According to PET-MAD-S 1.6 (machine-learned potential), Ag2CuSn (Pmmn) (remark: without LO-TO splitting) has a highest phonon wavenumber at q = 0 (without LO–TO splitting) of 169 cm⁻¹.